formula & space group & functional & incompressibility [GPa] & experiment \\
\hline
Cu$_{2}$IrO$_{6}$ & Pnnm, #58 & r²SCAN & 116 & - \\
hexagonal close-packed zinc & - & r2SCAN+rVV10 & 88 & bulk modulus = 72 GPa (hcp) \\
Sc3AlN2 & P63/mmc & r²SCAN & 134 & - \\
SrHf15Si16 & Cm & r²SCAN & 148 & - \\
CaNd$_{2}$Te$_{4}$ & I-42d, #122 & r2SCAN+rVV10 & 50 & - \\
melilite-type strontium zinc silicate & - & r2SCAN+rVV10 & 101 & - \\
HfTi$_{5}$N$_{5}$ & C2/m, #12 & r²SCAN & 248 & - \\
HfPd5 & Cmmm & r2SCAN+rVV10 & 195 & - \\
TmRh3B & Pm-3m & r²SCAN & 201 & - \\
CsGaP & P21/c & r2SCAN+rVV10 & 24 & - \\
Al$_{2}$SnTe & I-42d, #122 & r2SCAN+rVV10 & 48 & - \\
WRu$_{2}$Be & Fm-3m, #225 & r²SCAN & 291 & - \\
LaIrIn$_{4}$ & Cmcm, #63 & r²SCAN & 80 & - \\
Ba$_{8}$LuCr$_{7}$F$_{40}$ & P1, #1 & r2SCAN+U & 46 & - \\
Cs2Bi2O5 & Imma & r²SCAN & 66 & - \\
LiZr$_{16}$As$_{15}$ & Im-3m, #229 & r²SCAN & 119 & - \\
Sc$_{3}$OsC$_{4}$ & Immm, #71 & r²SCAN & 203 & - \\
Nb$_{15}$MoB$_{16}$ & Cmm2, #35 & r²SCAN & 276 & - \\
In$_{5}$Se & C2/m, #12 & r2SCAN+rVV10 & 37 & - \\
Tl$_{2}$BeCl$_{4}$ & Pnma, #62 & r2SCAN+rVV10 & 23 & - \\
Mg$_{3}$PtAl$_{3}$Ge$_{2}$ & P-62m, #189 & r²SCAN & 89 & - \\
GdPaAs$_{2}$ & P4/mmm, #123 & r²SCAN & 94 & - \\
Y$_{3}$SiN$_{2}$ & P6$_{3}$/mmc, #194 & LDA & 135 & - \\
C15 NdIr$_{2}$ & - & PBEsol & 206 & - \\